Simulation summary

* HfO2 (Pca21), interstitial O, charge +1, spin 1/2, about C1 symmetry, nucleus: O with 1 O at 1.32 Å and 2 Hf at 2.14 to 2.19 Å, part of the defect and with the most spin: HSE06 hybrid DFT (remark: this charge is never the stable one; the electron may be partly the host's own; the sign means little, as η is near 1) quadrupole coupling eQVzz/h of ¹⁷O -12.9 MHz, field-gradient asymmetry η 0.98
* monoclinic ZrO2 (P21/c), vacancy of O next to a vacancy of O, charge +1, spin 1/2, on the O site with 4 Zr at a mean 2.21 Å and the O site with 3 Zr at a mean 2.09 Å, about C1 symmetry, nucleus: O with 4 Zr at 2.14 to 2.30 Å, 6.09 Å from the atom with the most spin: r²SCAN on HSE06 geometries quadrupole coupling eQVzz/h of ¹⁷O -0.99 MHz, net spin on the atom (in its Voronoi cell) 0.011 electrons
* A-type La2O3, pair made of H in an interstitial position and H in an interstitial position, charge -1, spin 1/2, about C2 symmetry, nucleus: O with 4 La at 2.36 to 2.45 Å and 1 H at 2.46 Å, 2.46 Å from the atom with the most spin, mean of 2 alike: r²SCAN on HSE06 geometries (remark: this charge is never the stable one) quadrupole coupling eQVzz/h of ¹⁷O -0.50 MHz, net spin on the atom (in its Voronoi cell) 0.057 electrons
* HfSiO4 (I41/amd), N on O's site, charge 0, spin 1/2, about Cs symmetry, nucleus: O with 1 Si at 1.63 Å and 2 Hf at 2.11 to 2.28 Å, 2.82 Å from the atom with the most spin, mean of 2 alike: DD-PBE0 on HSE06 geometries (remark: the sign means little, as η is near 1) quadrupole coupling eQVzz/h of ¹⁷O 2.75 MHz
* InGaZnO4 (P2/m), pair made of F in an interstitial position and an Al dopant on a Ga site, Ga and Zn ordered in rows, charge +2, spin 3/2, about C1 symmetry, nucleus: O with 1 Ga at 1.85 Å and 1 Al at 1.96 Å, with the most spin: r²SCAN on HSE06 geometries quadrupole coupling eQVzz/h of ¹⁷O -9.31 MHz, net spin on the atom (in its Voronoi cell) 0.614 electrons
* α-Al2O3, Fe dopant on an Al site, charge +2, spin 3/2, about C3 symmetry, nucleus: O with 4 Al at 1.84 to 2.00 Å, 3.51 Å from the atom with the most spin, mean of 3 alike: r²SCAN on HSE06 geometries quadrupole coupling eQVzz/h of ¹⁷O 2.28 MHz, net spin on the atom (in its Voronoi cell) 0.010 electrons
* MgO (Fm-3m), P on O's site, charge +1, spin 1, about D3d symmetry, nucleus: O with 6 Mg at 2.08 to 2.10 Å, 5.95 Å from the atom with the most spin, mean of 6 alike: r²SCAN on HSE06 geometries quadrupole coupling eQVzz/h of ¹⁷O 0.05 MHz, net spin on the atom (in its Voronoi cell) 0.004 electrons
* α-quartz SiO2, pair made of an O vacancy defect and a Ge dopant on a Si site, charge +1, spin 1/2, about C1 symmetry, nucleus: O with 1 Si at 1.61 Å and 1 Ge at 1.75 Å, 1.75 Å from the atom with the most spin, the 2nd highest in isotropic coupling's size of 3 such: r²SCAN on HSE06 geometries (remark: this charge is never the stable one) quadrupole coupling eQVzz/h of ¹⁷O -6.38 MHz, net spin on the atom (in its Voronoi cell) 0.073 electrons
* bixbyite In2O3 (Ia-3), vacancy of In, charge +2, spin 3/2, on the In site with 6 O at a mean 2.19 Å, about C2 symmetry, nucleus: O with 3 In at 2.17 to 2.27 Å, with the most spin, mean of 2 alike: r²SCAN on HSE06 geometries (remark: a lower, rearranged state exists; the state is in doubt; the ground state is unsure) quadrupole coupling eQVzz/h of ¹⁷O -12.3 MHz, net spin on the atom (in its Voronoi cell) 0.796 electrons
* HfZrO4 (Pc), pair made of an O vacancy defect and a C dopant on an O site, polar orthorhombic phase, Hf and Zr in alternate (001) planes, charge +1, spin 1/2, on the O site with 2 Hf and 2 Zr at a mean 2.19 Å and the O site with 2 Hf and 2 Zr at a mean 2.19 Å, about C1 symmetry, nucleus: O with 2 Hf at 2.04 to 2.13 Å and 1 Zr at 2.14 Å, 2.84 Å from the atom with the most spin: r²SCAN on HSE06 geometries (remark: this charge is never the stable one) quadrupole coupling eQVzz/h of ¹⁷O 1.36 MHz, net spin on the atom (in its Voronoi cell) 0.040 electrons
* ZrSiO4 (I41/amd), Zr vacancy defect, charge -3, spin 1/2, about Cs symmetry, nucleus: O with 1 Si at 1.63 Å and 2 Zr at 2.13 to 2.32 Å, 2.86 Å from the atom with the most spin, mean of 2 alike: PBEsol on HSE06 geometries (remark: this charge is never the stable one; the state is in doubt; the sign means little, as η is near 1) quadrupole coupling eQVzz/h of ¹⁷O 2.52 MHz
* monoclinic Ga2O3, Zn dopant on a Ga site, charge +1, spin 1, on the Ga site with 4 O at a mean 1.84 Å, about Cs symmetry, nucleus: O with 3 Ga at 1.87 to 2.03 Å, 2.37 Å from the atom with the most spin, mean of 2 alike: r²SCAN on HSE06 geometries quadrupole coupling eQVzz/h of ¹⁷O 1.00 MHz, net spin on the atom (in its Voronoi cell) 0.254 electrons